Calculated properties

Crystal & Symmetry & System & Functional & Remark & Result & experiment \\
\hline
chalcopyrite ZnSiP2 & I-42d & +1% biaxial strain in the (100) plane & MGGAC & - & theoretical minimum direct energy gap 2.045 eV & unstrained ZnSiP2 (chalcopyrite, I-42d): smallest direct gap 2.98 eV (A transition, pseudodirect material) \\
AlLaH$_{6}$ & Fm$\bar{3}$m & - & PET-MAD-S 1.6 (machine-learned potential) & - & formation energy from the elements -0.11 eV/atom & - \\
Cd$_{2}$MgO$_{3}$ & P3m1 & - & r2SCAN & - & formation energy from the elements -1.70 eV/atom & - \\
CuAgAsO$_{4}$ & I$\bar{4}$ & - & MACE-MPA-0 (machine-learned potential) & - & average volume per atom 14.5 Å³ per atom & - \\
IrLaH$_{6}$ & R$\bar{3}$m & (11$\bar{2}$0) in-plane biaxial strain of -2.4% & vdW-DF-cx & - & theoretical minimum direct energy gap 2.604 eV & - \\
ordered In$_{0.75}$Ga$_{0.25}$P$_{0.75}$Sb$_{0.25}$ & Pmm2 & - & SCAN0 & - & theoretical VBM–CBM gap 1.42 eV & - \\
ordered Nb$_{0.5}$Ta$_{1.5}$Si & Fmm2 & constrained to the HfTa$_{3}$Si$_{2}$ lattice & PBEsol & doubtful & direction-averaged ω$_{p}$ 3.167 eV & - \\
AlZn$_{2}$Y$_{4}$Li & R$\bar{3}$m & - & LDA & doubtful: it includes the strain energy of another functional's geometry & formation energy from the elements -0.25 eV/atom & - \\
ZrAuMg4 & P6/mmm & - & PBEsol & - & lowest optical-branch frequency at the BZ center (negative for an imaginary mode) -93.69 cm-1 & - \\
ordered RuTa$_{0.5}$Nb$_{0.5}$N$_{2}$ & P3m1 & - & SevenNet-l3i5 (machine-learned potential) & doubtful: it relaxed to a cell whose proportions differ from the given one's by over 8% & average volume per atom 12.6 Å³ per atom & - \\
GaAl$_{2}$InBAs$_{5}$ & Cm & (001) plane strained biaxially by +3%, remaining dimensions unchanged & PBEsol & - & lowest optical-branch frequency at the BZ center (negative for an imaginary mode) 54.36 cm-1 & - \\
SrSnO$_{3}$ (strontium stannate) & Cmcm & under uniaxial strain of -0.8% in the [100] direction & SCAN & - & theoretical VBM–CBM gap 3.07 eV & unstrained SrSnO3 (Pnma): band gap 3.93 eV \\
trigonal BaSi2 & P-3m1 & +2.4% uniaxial strain along [0001] & HSE06 & - & theoretical VBM–CBM gap 0.00 eV & unstrained BaSi2 (orthorhombic): band gap 1.3 eV (polycrystal, resistivity vs temperature) \\
L21 InPd$_{2}$Mn & - & (001) plane strained biaxially by +1.5%, remaining dimensions unchanged & LAK & - & magnetic moment 1.10 μB per atom & - \\
Bi4Sb2S3 & P-3m1 & - & rVV10 & - & hole effective mass (harmonic mean over directions) 0.212 m0; Voigt–Reuss–Hill shear modulus 23.83 GPa; polycrystalline Young's modulus (Hill) 60.34 GPa; elastic stiffness coefficient c$_{11}$ 89.64 GPa; elastic stiffness coefficient c$_{12}$ 27.43 GPa & - \\
AuRh$_{3}$ & Pm$\bar{3}$m & - & PBEsol & doubtful: two programs disagree under PBEsol & magnetic moment 0.09 μB per atom & - \\
Al$_{4}$Rh$_{3}$Ru & Pmmm & - & optB88-vdW & - & formation energy from the elements -1.01 eV/atom & - \\
Ga$_{4}$NP$_{2}$Sb & P3m1 & - & HSE06 & - & formation energy from the elements -0.14 eV/atom & - \\
ordered SrCuSi$_{0.5}$Ge$_{0.5}$ & P$\bar{6}$m2 & - & PBEsol & without LO-TO splitting & highest phonon wavenumber at q = 0 (without LO–TO splitting) 297 cm-1 & - \\
ordered Tl$_{2}$Sb$_{0.5}$P$_{0.5}$Bi & I$\bar{4}$ & - & PBEsol & - & formation energy from the elements 0.23 eV/atom & - \\
Ni$_{2}$PtMo & Pmm2 & - & HSE12s & - & theoretical VBM–CBM gap 0.00 eV & - \\
CoI$_{3}$ & R$\bar{3}$ & under 6 GPa & HSE06 & - & theoretical VBM–CBM gap 1.04 eV & - \\
Au$_{4}$Ni & I4/m & - & HISS & doubtful: the average over energy may be far from the value at the Fermi level itself, and can even change the other way & D(E) averaged from about 0.4 eV below to about 0.4 eV above E$_{F}$ 0.321 states/eV per atom & - \\
Nb$_{2}$La$_{5}$O$_{12}$ & C2/m & - & MACE-MPA-0 (machine-learned potential) & - & average volume per atom 15.7 Å³ per atom & - \\
MoKCs$_{2}$BrF$_{5}$ & I4mm & (001) in-plane biaxial strain of +1.5% & PBEsol & without LO-TO splitting & highest phonon wavenumber at q = 0 (without LO–TO splitting) 473 cm-1 & - \\
Ag$_{2}$CsCl$_{3}$ & Immm & constrained to the RbAg$_{2}$Cl$_{3}$ lattice & PBEsol & without LO-TO splitting & highest phonon wavenumber at q = 0 (without LO–TO splitting) 245 cm-1 & - \\
ordered In$_{0.5}$Ga$_{0.5}$P & R3m & - & TASK & - & theoretical minimum direct energy gap 1.713 eV & In0.5Ga0.5P (alloy, F-43m): band gap 1.9 eV (298 K, direct, random alloy (disordered Ga/In)) \\
Sr$_{4}$N$_{2}$HI & R$\bar{3}$m & constrained to the Ba$_{4}$N$_{2}$HI lattice & LDA (VWN) & - & theoretical VBM–CBM gap 1.41 eV & - \\
PtCu$_{3}$ & Pm$\bar{3}$m & - & PBEsol & doubtful & average Fermi velocity 4.964 10⁵ m/s & - \\
ordered AlP$_{0.5}$As$_{0.25}$Sb$_{0.25}$ & I$\bar{4}$2m & - & GFN1-xTB (tight binding) & - & lowest optical-branch frequency at the BZ center (negative for an imaginary mode) 62.86 cm-1 & - \\
Bi$_{3}$LaSc$_{4}$O$_{12}$ & P1 & - & PBEsol & - & D$_{calc}$ 7.033 g/cm³; mean distance to the closest neighbouring atom 2.104 Å; lattice constant a 5.702 Å; unit cell dimension b 5.705 Å; unit-cell edge length c 9.995 Å; mean nearest-neighbour (NN) distance of bismuth for a coordination number of 4 2.287 Å & - \\
ordered NaAlS$_{0.5}$Te$_{0.5}$Se & C2 & - & PBEsol & - & bulk modulus B$_{0}$ 29 GPa & - \\